Relaxed structures from a DFT study of Co substituting for Al at the coincidence interface of RuAl(110) with Ta-terminated WC-type TaN(0001)

They can include metastable forms and reference structures, such as a clean host or a free molecule. Learned potentials proposed many of the starting structures, and made any amorphous part.

A slab (Al71CoN60Ru72Ta80, net moment 12.2 μB), relaxed in r2SCAN with the first 64 atoms held:
284
Lattice="5.9655 8.4365 0 -11.931 8.4365 0 0 0 34.61" pbc="T T F"
N -7.121 5.087 13.635
N -4.138 9.305 13.635
N 0.288 2.91 13.717
N -2.124 4.574 13.695
N 0.577 5.854 13.723
N -4.454 6.329 13.667
N -9.497 6.762 13.686
N 3.271 7.128 13.717
N -1.829 7.568 13.686
N -6.803 8.029 13.68
N 0.858 8.792 13.695
N -9.223 9.69 13.701
N 3.56 10.072 13.723
N -1.472 10.547 13.667
N -6.514 10.981 13.686
N 1.154 11.786 13.686
N -3.82 12.247 13.68
N -8.938 12.615 13.714
N -6.24 13.908 13.701
N -5.955 16.833 13.714
Ta -5.48 4.962 15.148
Ta -7.744 6.663 15.117
Ta -5.074 7.925 15.134
Ta -2.498 9.18 15.148
Ta -4.761 10.881 15.117
Ta -2.091 12.143 15.134
Ta -0.699 1.495 15.214
Ta -3.192 3.158 15.166
Ta -0.463 4.375 15.161
Ta 2.284 5.713 15.214
Ta -2.798 6.119 15.161
Ta -0.21 7.376 15.166
Ta -10.173 8.265 15.16
Ta 2.52 8.593 15.161
Ta -7.499 9.578 15.185
Ta 0.185 10.337 15.161
Ta -9.926 11.238 15.174
Ta -7.19 12.484 15.16
Ta -4.517 13.796 15.185
Ta -6.944 15.456 15.174
Ru -2.602 7.623 17.318
Ru 0.381 11.841 17.318
Ru 0.407 3.446 17.375
Ru -8.766 7.546 17.354
Ru -5.931 7.513 17.41
Ru 3.39 7.664 17.375
Ru -2.948 11.731 17.41
Ru -5.783 11.764 17.354
Ru -8.652 11.877 17.371
Ru -5.669 16.095 17.371
Ru -2.416 3.528 17.461
Ru 0.566 7.746 17.461
Al -7.264 5.331 17.554
Al -4.137 5.532 17.618
Al -1.043 5.674 17.604
Al -4.282 9.549 17.554
Al -10.13 9.738 17.606
Al -1.155 9.75 17.618
Al 1.939 9.892 17.604
Al -7.148 13.956 17.606
Al -1.139 1.342 17.839
Al 1.844 5.56 17.839
Al -7.227 9.692 17.823
Al -4.244 13.91 17.823
Ta -0.691 1.522 6.522
Ta -3.074 3.207 6.514
Ta -0.391 4.473 6.52
Ta -5.459 4.899 6.502
Ta 2.291 5.741 6.522
Ta -2.775 6.161 6.508
Ta -7.848 6.593 6.503
Ta -0.091 7.425 6.514
Ta -5.162 7.855 6.5
Ta -10.237 8.279 6.515
Ta 2.591 8.691 6.52
Ta -2.476 9.117 6.502
Ta -7.552 9.546 6.509
Ta 0.208 10.379 6.508
Ta -4.865 10.811 6.503
Ta -9.939 11.228 6.52
Ta -2.179 12.074 6.5
Ta -7.254 12.497 6.515
Ta -4.569 13.764 6.509
Ta -6.956 15.446 6.521
N 0.303 2.928 7.991
N -2.081 4.614 7.983
N 0.602 5.879 7.989
N -4.464 6.308 7.97
N 3.286 7.146 7.991
N -1.781 7.57 7.976
N -6.851 8.002 7.971
N 0.902 8.832 7.983
N -4.166 9.265 7.968
N -9.24 9.685 7.984
N 3.585 10.097 7.989
N -1.481 10.527 7.97
N -6.555 10.953 7.977
N 1.202 11.788 7.976
N -3.868 12.22 7.971
N -8.943 12.634 7.989
N -1.183 13.483 7.968
N -6.258 13.903 7.984
N -3.572 15.171 7.977
N -5.961 16.852 7.989
Ta -0.691 1.524 9.401
Ta -3.075 3.209 9.39
Ta -0.392 4.474 9.397
Ta -5.456 4.905 9.374
Ta 2.292 5.742 9.401
Ta -2.774 6.166 9.381
Ta -7.841 6.6 9.374
Ta -0.092 7.428 9.39
Ta -5.157 7.863 9.372
Ta -10.232 8.282 9.391
Ta 2.591 8.692 9.397
Ta -2.473 9.124 9.374
Ta -7.545 9.551 9.384
Ta 0.209 10.384 9.381
Ta -4.859 10.818 9.374
Ta -9.936 11.23 9.397
Ta -2.174 12.081 9.372
Ta -7.249 12.5 9.391
Ta -4.562 13.769 9.384
Ta -6.953 15.448 9.397
N 0.299 2.922 10.847
N -2.086 4.61 10.835
N -7.142 5.055 10.811
N 0.6 5.873 10.844
N -4.462 6.313 10.817
N 3.282 7.14 10.847
N -1.784 7.57 10.825
N -6.844 8.014 10.819
N 0.896 8.828 10.835
N -4.16 9.273 10.811
N -9.232 9.688 10.838
N 3.583 10.091 10.844
N -1.479 10.532 10.817
N -6.551 10.957 10.828
N 1.199 11.788 10.825
N -3.861 12.232 10.819
N -8.943 12.635 10.845
N -6.249 13.906 10.838
N -3.568 15.175 10.827
N -5.96 16.853 10.845
Ta -7.831 6.614 12.25
Ta -4.848 10.832 12.25
Ta -0.7 1.511 12.303
Ta -3.09 3.194 12.278
Ta -0.406 4.463 12.286
Ta -5.453 4.913 12.256
Ta 2.282 5.729 12.303
Ta -2.781 6.159 12.267
Ta -0.107 7.413 12.278
Ta -5.145 7.876 12.25
Ta -10.227 8.287 12.277
Ta 2.577 8.681 12.286
Ta -2.47 9.131 12.256
Ta -7.533 9.563 12.28
Ta 0.201 10.377 12.267
Ta -9.938 11.224 12.286
Ta -2.163 12.094 12.25
Ta -7.244 12.506 12.277
Ta -4.55 13.781 12.28
Ta -6.955 15.442 12.286
Al -4.138 3.45 19.609
Ru -5.68 5.507 19.606
Ru -2.642 5.543 19.637
Al -4.176 7.595 19.6
Al -1.155 7.667 19.612
Ru -2.699 9.723 19.606
Ru 0.34 9.762 19.634
Al -1.193 11.813 19.6
Ru 0.362 1.3 19.728
Al -1.114 3.43 19.717
Al 1.818 3.441 19.679
Ru 3.344 5.521 19.731
Ru 0.318 5.553 19.704
Al -10.143 7.586 19.671
Al -7.214 7.598 19.697
Al 1.869 7.649 19.715
Al 4.8 7.659 19.683
Ru -8.697 9.729 19.715
Ru -5.661 9.686 19.665
Ru 3.301 9.775 19.701
Al -7.161 11.806 19.672
Al -4.231 11.816 19.697
Ru -5.715 13.949 19.717
Ru -2.679 13.902 19.664
Al -4.164 5.519 21.742
Ru -2.669 7.628 21.741
Al -1.184 9.738 21.741
Ru 0.315 11.848 21.738
Al -1.165 1.312 21.81
Ru -2.675 3.413 21.773
Ru 0.328 3.417 21.804
Al -7.143 5.503 21.774
Al -1.186 5.525 21.801
Al 1.818 5.531 21.815
Ru -8.65 7.609 21.788
Ru -5.655 7.612 21.76
Ru 0.31 7.634 21.772
Ru 3.305 7.648 21.804
Al -7.151 9.719 21.792
Al -4.161 9.722 21.78
Al 1.795 9.745 21.797
Ru -8.635 11.841 21.796
Ru -5.667 11.829 21.791
Ru -2.673 11.831 21.76
Al -4.171 13.938 21.793
Ru -5.65 16.062 21.798
Al -10.131 9.734 21.853
Al -7.148 13.955 21.855
Ru 0.284 1.303 23.949
Al -4.168 3.403 23.87
Al -1.182 3.425 23.885
Al 1.808 3.404 23.909
Ru -5.648 5.516 23.882
Ru -2.686 5.515 23.896
Ru 0.317 5.52 23.912
Ru 3.287 5.524 23.934
Al -10.131 7.627 23.904
Al -7.146 7.616 23.881
Al -4.159 7.628 23.864
Al -1.185 7.622 23.871
Al 1.803 7.638 23.891
Al 4.792 7.617 23.903
Ru -8.631 9.728 23.914
Ru -5.659 9.726 23.901
Ru -2.662 9.733 23.888
Ru 0.303 9.736 23.883
Ru 3.32 9.742 23.926
Al -7.149 11.844 23.903
Al -4.161 11.833 23.882
Al -1.174 11.845 23.862
Ru -5.642 13.95 23.927
Ru -2.673 13.944 23.895
Co -1.185 1.299 26.05
Ru -2.665 3.389 25.991
Ru 0.295 3.385 26.005
Al -7.144 5.513 25.989
Al -4.171 5.524 25.994
Al -1.185 5.513 25.995
Al 1.797 5.517 26.019
Ru -8.638 7.613 25.99
Ru -5.656 7.625 25.977
Ru -2.671 7.625 25.973
Ru 0.311 7.621 25.981
Ru 3.306 7.651 26.005
Al -10.097 9.734 26.008
Al -7.146 9.733 26.017
Al -4.161 9.732 25.996
Al -1.176 9.731 26
Al 1.773 9.735 25.984
Ru -5.652 11.838 25.991
Ru -2.663 11.834 25.977
Ru 0.315 11.849 25.972
Ru -8.639 11.851 26.001
Al -4.15 13.941 26.011
Al -7.14 13.955 26.018
Ru -5.664 16.082 26.012
Ru 0.314 1.295 28.067
Al -4.178 3.412 28.071
Al -1.191 3.398 28.098
Al 1.81 3.41 28.089
Ru -5.659 5.517 28.089
Ru -2.675 5.509 28.081
Ru 0.298 5.504 28.093
Ru 3.296 5.522 28.101
Al -10.111 7.619 28.088
Al -7.143 7.632 28.071
Al -4.161 7.62 28.063
Al -1.182 7.626 28.064
Al 1.785 7.612 28.079
Al 4.785 7.626 28.109
Ru -8.641 9.733 28.114
Ru -5.645 9.732 28.097
Ru -2.671 9.731 28.088
Ru 0.32 9.731 28.095
Ru 3.277 9.731 28.061
Al -7.141 11.84 28.08
Al -4.154 11.845 28.07
Al -1.173 11.833 28.064
Ru -2.657 13.945 28.098
Ru -5.647 13.956 28.098

A slab (Al71CoN60Ru72Ta80, net moment 13.2 μB), relaxed in r2SCAN with the first 64 atoms held:
284
Lattice="5.9655 8.4365 0 -11.931 8.4365 0 0 0 34.61" pbc="T T F"
N -7.121 5.087 13.635
N -4.138 9.305 13.635
N 0.288 2.91 13.717
N -2.124 4.574 13.695
N 0.577 5.854 13.723
N -4.454 6.329 13.667
N -9.497 6.762 13.686
N 3.271 7.128 13.717
N -1.829 7.568 13.686
N -6.803 8.029 13.68
N 0.858 8.792 13.695
N -9.223 9.69 13.701
N 3.56 10.072 13.723
N -1.472 10.547 13.667
N -6.514 10.981 13.686
N 1.154 11.786 13.686
N -3.82 12.247 13.68
N -8.938 12.615 13.714
N -6.24 13.908 13.701
N -5.955 16.833 13.714
Ta -5.48 4.962 15.148
Ta -7.744 6.663 15.117
Ta -5.074 7.925 15.134
Ta -2.498 9.18 15.148
Ta -4.761 10.881 15.117
Ta -2.091 12.143 15.134
Ta -0.699 1.495 15.214
Ta -3.192 3.158 15.166
Ta -0.463 4.375 15.161
Ta 2.284 5.713 15.214
Ta -2.798 6.119 15.161
Ta -0.21 7.376 15.166
Ta -10.173 8.265 15.16
Ta 2.52 8.593 15.161
Ta -7.499 9.578 15.185
Ta 0.185 10.337 15.161
Ta -9.926 11.238 15.174
Ta -7.19 12.484 15.16
Ta -4.517 13.796 15.185
Ta -6.944 15.456 15.174
Ru -2.602 7.623 17.318
Ru 0.381 11.841 17.318
Ru 0.407 3.446 17.375
Ru -8.766 7.546 17.354
Ru -5.931 7.513 17.41
Ru 3.39 7.664 17.375
Ru -2.948 11.731 17.41
Ru -5.783 11.764 17.354
Ru -8.652 11.877 17.371
Ru -5.669 16.095 17.371
Ru -2.416 3.528 17.461
Ru 0.566 7.746 17.461
Al -7.264 5.331 17.554
Al -4.137 5.532 17.618
Al -1.043 5.674 17.604
Al -4.282 9.549 17.554
Al -10.13 9.738 17.606
Al -1.155 9.75 17.618
Al 1.939 9.892 17.604
Al -7.148 13.956 17.606
Al -1.139 1.342 17.839
Al 1.844 5.56 17.839
Al -7.227 9.692 17.823
Al -4.244 13.91 17.823
Ta -0.691 1.522 6.522
Ta -3.074 3.207 6.514
Ta -0.391 4.473 6.52
Ta -5.459 4.899 6.502
Ta 2.291 5.741 6.522
Ta -2.775 6.161 6.507
Ta -7.848 6.593 6.503
Ta -0.091 7.425 6.514
Ta -5.162 7.855 6.5
Ta -10.237 8.279 6.515
Ta 2.591 8.691 6.52
Ta -2.476 9.117 6.502
Ta -7.552 9.546 6.509
Ta 0.208 10.379 6.508
Ta -4.865 10.811 6.503
Ta -9.939 11.228 6.521
Ta -2.179 12.074 6.5
Ta -7.254 12.497 6.515
Ta -4.569 13.764 6.509
Ta -6.956 15.446 6.521
N 0.303 2.928 7.991
N -2.081 4.614 7.983
N 0.602 5.879 7.989
N -4.464 6.308 7.97
N 3.286 7.146 7.991
N -1.781 7.57 7.976
N -6.851 8.002 7.971
N 0.902 8.832 7.983
N -4.166 9.265 7.968
N -9.24 9.685 7.984
N 3.585 10.097 7.989
N -1.481 10.527 7.97
N -6.555 10.953 7.977
N 1.202 11.788 7.976
N -3.868 12.22 7.971
N -8.943 12.634 7.989
N -1.183 13.483 7.968
N -6.258 13.903 7.984
N -3.572 15.171 7.977
N -5.961 16.852 7.989
Ta -0.691 1.524 9.401
Ta -3.075 3.209 9.39
Ta -0.392 4.474 9.397
Ta -5.456 4.905 9.374
Ta 2.292 5.742 9.401
Ta -2.774 6.166 9.381
Ta -7.841 6.6 9.374
Ta -0.092 7.428 9.39
Ta -5.157 7.863 9.372
Ta -10.232 8.282 9.391
Ta 2.591 8.692 9.397
Ta -2.473 9.124 9.374
Ta -7.545 9.551 9.384
Ta 0.209 10.384 9.381
Ta -4.859 10.818 9.374
Ta -9.936 11.23 9.397
Ta -2.174 12.081 9.372
Ta -7.249 12.5 9.391
Ta -4.562 13.769 9.384
Ta -6.953 15.448 9.397
N 0.299 2.922 10.847
N -2.086 4.61 10.835
N -7.143 5.055 10.812
N 0.6 5.873 10.844
N -4.462 6.313 10.817
N 3.282 7.14 10.847
N -1.784 7.57 10.825
N -6.844 8.014 10.819
N 0.896 8.828 10.835
N -4.16 9.273 10.811
N -9.232 9.688 10.838
N 3.583 10.091 10.844
N -1.479 10.532 10.817
N -6.551 10.957 10.828
N 1.199 11.788 10.825
N -3.861 12.232 10.819
N -8.943 12.635 10.845
N -6.249 13.906 10.838
N -3.568 15.175 10.828
N -5.96 16.853 10.845
Ta -7.831 6.614 12.25
Ta -4.848 10.832 12.25
Ta -0.7 1.511 12.303
Ta -3.09 3.194 12.278
Ta -0.406 4.463 12.286
Ta -5.453 4.913 12.256
Ta 2.282 5.729 12.303
Ta -2.781 6.159 12.267
Ta -0.107 7.413 12.278
Ta -5.145 7.876 12.25
Ta -10.227 8.287 12.277
Ta 2.577 8.681 12.286
Ta -2.47 9.131 12.256
Ta -7.533 9.563 12.28
Ta 0.201 10.377 12.267
Ta -9.938 11.224 12.286
Ta -2.162 12.094 12.25
Ta -7.244 12.505 12.277
Ta -4.55 13.781 12.28
Ta -6.955 15.442 12.286
Al -4.138 3.452 19.61
Ru -5.68 5.508 19.604
Ru -2.641 5.546 19.635
Al -4.177 7.596 19.602
Al -1.153 7.67 19.609
Ru -2.697 9.726 19.605
Ru 0.342 9.765 19.637
Al -1.193 11.815 19.601
Ru 0.361 1.302 19.729
Al -1.113 3.433 19.715
Al 1.818 3.443 19.68
Ru 3.344 5.52 19.731
Ru 0.319 5.559 19.704
Al -10.143 7.587 19.672
Al -7.213 7.6 19.699
Al 1.87 7.651 19.716
Al 4.799 7.661 19.679
Ru -8.698 9.729 19.714
Ru -5.661 9.686 19.663
Ru 3.301 9.776 19.704
Al -7.161 11.806 19.672
Al -4.23 11.818 19.699
Ru -5.716 13.948 19.714
Ru -2.678 13.905 19.663
Al -4.162 5.524 21.737
Ru -2.664 7.632 21.737
Al -1.18 9.744 21.743
Ru 0.317 11.852 21.74
Al -1.168 1.315 21.815
Ru -2.672 3.421 21.772
Ru 0.326 3.426 21.804
Al -7.143 5.506 21.774
Al -1.183 5.53 21.799
Al 1.818 5.533 21.82
Ru -8.65 7.611 21.792
Ru -5.655 7.616 21.765
Ru 0.311 7.64 21.774
Ru 3.309 7.645 21.805
Al -10.134 9.734 21.849
Al -7.153 9.72 21.793
Al -4.156 9.724 21.772
Al 1.797 9.749 21.804
Ru -8.638 11.84 21.797
Ru -5.667 11.827 21.789
Ru -2.671 11.836 21.762
Al -4.173 13.938 21.79
Ru -5.656 16.06 21.794
Al -7.151 13.951 21.854
Ru 0.305 1.308 23.926
Al -4.17 3.41 23.874
Al -1.181 3.419 23.893
Al 1.812 3.41 23.912
Ru -5.64 5.529 23.877
Ru -2.677 5.518 23.887
Ru 0.314 5.527 23.915
Ru 3.293 5.523 23.938
Al -10.138 7.625 23.903
Al -7.144 7.62 23.894
Al -4.148 7.632 23.862
Al -1.191 7.628 23.878
Al 1.802 7.637 23.895
Al 4.798 7.629 23.915
Ru -8.637 9.722 23.916
Ru -5.648 9.72 23.891
Ru -2.658 9.741 23.882
Ru 0.3 9.739 23.898
Ru 3.296 9.745 23.915
Al -7.147 11.838 23.902
Al -4.162 11.838 23.884
Al -1.174 11.855 23.863
Ru -5.652 13.947 23.92
Ru -2.679 13.957 23.89
Al -7.141 5.503 25.938
Al -1.175 1.302 26.03
Ru -2.676 3.408 25.988
Ru 0.31 3.421 26.001
Al -4.156 5.508 25.978
Al -1.192 5.523 26.009
Al 1.801 5.526 26.034
Ru -5.66 7.623 26.033
Ru -2.694 7.624 25.986
Ru 0.301 7.63 25.984
Ru 3.299 7.634 25.997
Al -10.134 9.749 26.005
Al -7.138 9.748 25.959
Al -4.148 9.74 25.972
Al -1.192 9.73 26.008
Al 1.798 9.734 26.014
Ru -8.63 11.848 26.013
Ru -5.648 11.838 26.002
Ru -2.669 11.848 25.986
Ru 0.307 11.844 25.982
Al -7.131 13.963 26.035
Al -4.168 13.95 25.993
Ru -5.63 16.07 26.015
Ru -8.622 7.626 26.05
Ru 0.34 1.308 28.12
Al -4.175 3.392 28.072
Al -1.187 3.409 28.079
Al 1.807 3.428 28.089
Ru -5.694 5.53 28.055
Ru -2.705 5.513 28.1
Ru 0.293 5.523 28.11
Ru 3.303 5.531 28.122
Al -10.112 7.641 28.138
Co -7.134 7.634 28.065
Al -4.171 7.617 28.116
Al -1.199 7.623 28.069
Al 1.796 7.627 28.072
Al 4.797 7.633 28.087
Ru -8.589 9.726 28.076
Ru -5.676 9.717 28.063
Ru -2.707 9.725 28.099
Ru 0.297 9.726 28.102
Ru 3.296 9.735 28.11
Al -1.188 11.816 28.065
Al -7.128 11.879 28.086
Al -4.152 11.852 28.079
Ru -5.611 13.968 28.12
Ru -2.625 13.981 28.06

A slab (Al71CoN60Ru72Ta80, net moment 3.7 μB), relaxed in r2SCAN with the first 64 atoms held:
284
Lattice="5.9655 8.4365 0 -11.931 8.4365 0 0 0 34.61" pbc="T T F"
N -7.121 5.087 13.635
N -4.138 9.305 13.635
N 0.288 2.91 13.717
N -2.124 4.574 13.695
N 0.577 5.854 13.723
N -4.454 6.329 13.667
N -9.497 6.762 13.686
N 3.271 7.128 13.717
N -1.829 7.568 13.686
N -6.803 8.029 13.68
N 0.858 8.792 13.695
N -9.223 9.69 13.701
N 3.56 10.072 13.723
N -1.472 10.547 13.667
N -6.514 10.981 13.686
N 1.154 11.786 13.686
N -3.82 12.247 13.68
N -8.938 12.615 13.714
N -6.24 13.908 13.701
N -5.955 16.833 13.714
Ta -5.48 4.962 15.148
Ta -7.744 6.663 15.117
Ta -5.074 7.925 15.134
Ta -2.498 9.18 15.148
Ta -4.761 10.881 15.117
Ta -2.091 12.143 15.134
Ta -0.699 1.495 15.214
Ta -3.192 3.158 15.166
Ta -0.463 4.375 15.161
Ta 2.284 5.713 15.214
Ta -2.798 6.119 15.161
Ta -0.21 7.376 15.166
Ta -10.173 8.265 15.16
Ta 2.52 8.593 15.161
Ta -7.499 9.578 15.185
Ta 0.185 10.337 15.161
Ta -9.926 11.238 15.174
Ta -7.19 12.484 15.16
Ta -4.517 13.796 15.185
Ta -6.944 15.456 15.174
Ru -2.602 7.623 17.318
Ru 0.381 11.841 17.318
Ru 0.407 3.446 17.375
Ru -8.766 7.546 17.354
Ru -5.931 7.513 17.41
Ru 3.39 7.664 17.375
Ru -2.948 11.731 17.41
Ru -5.783 11.764 17.354
Ru -8.652 11.877 17.371
Ru -5.669 16.095 17.371
Ru -2.416 3.528 17.461
Ru 0.566 7.746 17.461
Al -7.264 5.331 17.554
Al -4.137 5.532 17.618
Al -1.043 5.674 17.604
Al -4.282 9.549 17.554
Al -10.13 9.738 17.606
Al -1.155 9.75 17.618
Al 1.939 9.892 17.604
Al -7.148 13.956 17.606
Al -1.139 1.342 17.839
Al 1.844 5.56 17.839
Al -7.227 9.692 17.823
Al -4.244 13.91 17.823
Co -6.88 7.97 4.682
Ta -0.688 1.522 6.521
Ta -3.076 3.209 6.513
Ta -0.389 4.476 6.518
Ta -5.462 4.908 6.491
Ta 2.293 5.746 6.523
Ta -2.765 6.159 6.511
Ta -7.864 6.569 6.495
Ta -0.087 7.429 6.515
Ta -5.142 7.853 6.488
Ta -10.227 8.279 6.504
Ta 2.594 8.694 6.52
Ta -2.47 9.116 6.504
Ta -7.56 9.563 6.498
Ta 0.213 10.385 6.506
Ta -4.873 10.8 6.496
Ta -9.944 11.237 6.524
Ta -2.186 12.064 6.502
Ta -7.257 12.502 6.517
Ta -4.576 13.755 6.511
Ta -6.953 15.453 6.519
N 0.302 2.93 7.991
N -2.079 4.613 7.983
N 0.603 5.881 7.989
N -4.458 6.298 7.972
N 3.287 7.149 7.99
N -1.777 7.569 7.976
N -6.851 8.001 7.958
N 0.904 8.834 7.981
N -4.157 9.272 7.971
N -9.252 9.687 7.986
N 3.586 10.098 7.986
N -1.48 10.525 7.971
N -6.55 10.964 7.98
N 1.201 11.791 7.967
N -3.872 12.214 7.965
N -8.945 12.638 7.99
N -1.181 13.469 7.97
N -6.259 13.904 7.985
N -3.586 15.168 7.979
N -5.957 16.852 7.981
Ta -0.69 1.525 9.4
Ta -3.075 3.21 9.389
Ta -0.392 4.474 9.397
Ta -5.456 4.905 9.372
Ta 2.292 5.744 9.402
Ta -2.774 6.166 9.383
Ta -7.842 6.599 9.374
Ta -0.091 7.428 9.392
Ta -5.157 7.862 9.37
Ta -10.233 8.282 9.389
Ta 2.591 8.693 9.397
Ta -2.473 9.123 9.376
Ta -7.545 9.55 9.383
Ta 0.209 10.385 9.381
Ta -4.859 10.817 9.374
Ta -9.936 11.23 9.399
Ta -2.174 12.08 9.373
Ta -7.25 12.501 9.393
Ta -4.563 13.769 9.385
Ta -6.953 15.449 9.397
N 0.299 2.922 10.847
N -2.086 4.609 10.835
N -7.142 5.054 10.812
N 0.6 5.873 10.844
N -4.462 6.313 10.817
N 3.282 7.141 10.847
N -1.783 7.569 10.827
N -6.844 8.013 10.816
N 0.897 8.828 10.835
N -4.16 9.273 10.812
N -9.232 9.687 10.838
N 3.583 10.091 10.843
N -1.478 10.531 10.817
N -6.551 10.956 10.828
N 1.199 11.788 10.825
N -3.862 12.231 10.821
N -8.944 12.636 10.847
N -6.25 13.907 10.838
N -3.569 15.175 10.828
N -5.96 16.854 10.845
Ta -7.831 6.614 12.248
Ta -5.145 7.876 12.249
Ta -4.848 10.832 12.25
Ta -0.7 1.511 12.303
Ta -3.09 3.195 12.277
Ta -0.406 4.463 12.286
Ta -5.453 4.913 12.255
Ta 2.282 5.729 12.304
Ta -2.782 6.159 12.267
Ta -0.107 7.413 12.278
Ta -10.227 8.287 12.277
Ta 2.577 8.681 12.286
Ta -2.47 9.131 12.256
Ta -7.533 9.563 12.278
Ta 0.201 10.377 12.267
Ta -9.938 11.224 12.286
Ta -2.163 12.094 12.25
Ta -7.244 12.505 12.278
Ta -4.55 13.781 12.28
Ta -6.955 15.443 12.286
Al -4.138 3.452 19.609
Ru -5.68 5.509 19.602
Ru -2.64 5.547 19.634
Al -4.177 7.597 19.605
Al -1.156 7.67 19.613
Ru -2.696 9.726 19.605
Ru 0.341 9.764 19.638
Al -1.192 11.816 19.602
Ru 0.361 1.301 19.728
Al -1.112 3.433 19.713
Al 1.818 3.442 19.679
Ru 3.344 5.52 19.732
Ru 0.319 5.559 19.704
Al -10.142 7.587 19.676
Al -7.211 7.6 19.708
Al 1.87 7.651 19.715
Al 4.802 7.661 19.683
Ru -8.698 9.727 19.712
Ru -5.661 9.685 19.662
Ru 3.301 9.777 19.704
Al -7.162 11.804 19.673
Al -4.23 11.818 19.699
Ru -5.717 13.948 19.713
Ru -2.677 13.906 19.661
Al -4.159 5.524 21.733
Ru -2.669 7.632 21.747
Al -1.18 9.744 21.745
Ru 0.317 11.854 21.739
Al -1.167 1.314 21.815
Ru -2.67 3.421 21.77
Ru 0.325 3.427 21.802
Al -7.141 5.51 21.771
Al -1.182 5.532 21.799
Al 1.819 5.533 21.821
Ru -8.652 7.611 21.803
Ru -5.651 7.617 21.776
Ru 0.312 7.641 21.773
Ru 3.309 7.644 21.804
Al -10.137 9.734 21.845
Al -7.154 9.717 21.791
Al -4.15 9.726 21.767
Al 1.797 9.75 21.805
Ru -8.638 11.839 21.795
Ru -5.669 11.825 21.788
Ru -2.67 11.839 21.76
Al -4.178 13.936 21.783
Ru -5.65 16.059 21.804
Al -7.15 13.951 21.855
Ru 0.303 1.304 23.926
Al -4.164 3.413 23.87
Al -1.18 3.42 23.892
Al 1.806 3.409 23.908
Ru -5.63 5.534 23.868
Ru -2.675 5.524 23.887
Ru 0.312 5.527 23.916
Ru 3.291 5.521 23.938
Al -10.117 7.626 23.947
Al -7.144 7.621 23.916
Al -4.165 7.631 23.905
Al -1.187 7.632 23.877
Al 1.803 7.637 23.892
Al 4.794 7.627 23.914
Ru -8.647 9.717 23.908
Ru -5.638 9.714 23.881
Ru -2.66 9.739 23.881
Ru 0.303 9.743 23.899
Ru 3.298 9.747 23.916
Al -7.145 11.839 23.895
Al -4.162 11.838 23.881
Al -1.175 11.854 23.856
Ru -5.649 13.95 23.919
Ru -2.689 13.962 23.879
Al -7.144 5.479 25.854
Al -7.135 9.776 25.876
Al -1.177 1.302 26.036
Ru -2.674 3.407 25.988
Ru 0.309 3.425 26.002
Al -4.137 5.51 25.978
Al -1.19 5.525 26.015
Al 1.804 5.526 26.032
Ru -2.681 7.628 25.988
Ru 0.304 7.633 25.982
Ru 3.296 7.635 25.995
Al -4.129 9.746 25.973
Al -1.188 9.735 26.007
Al 1.796 9.736 26.012
Al -10.154 9.752 26.006
Ru -8.633 11.844 26.003
Ru -5.646 11.834 26.001
Ru -2.67 11.855 25.984
Ru 0.311 11.851 25.974
Al -4.187 13.946 25.994
Al -7.134 13.961 26.034
Ru -5.642 16.068 26.017
Ru -8.588 7.628 26.195
Ru -5.692 7.625 26.177
Ru -5.781 5.637 27.971
Ru -8.502 9.617 27.99
Ru -5.745 9.638 27.983
Al -1.179 11.819 28.039
Ru -2.559 14.058 27.981
Ru 0.319 1.319 28.127
Al -1.187 3.41 28.084
Al 1.848 3.371 28.08
Al -4.215 3.453 28.062
Ru -2.684 5.505 28.106
Ru 0.321 5.499 28.108
Ru 3.296 5.52 28.123
Al -1.171 7.612 28.073
Al 1.797 7.628 28.067
Al 4.77 7.647 28.091
Ru -2.68 9.743 28.103
Ru 0.305 9.74 28.102
Ru 3.27 9.763 28.108
Al -7.138 11.877 28.06
Al -4.152 11.852 28.068
Ru -5.638 13.951 28.124
Al -10.235 7.637 28.179
Al -4.051 7.623 28.157
